Simulation summary

ReV (Imma, #74); r2SCAN; transverse sound velocity v<sub>t</sub> of the polycrystalline aggregate 3.271 km s⁻¹; elastic Debye temperature θ<sub>D</sub> 452.2 K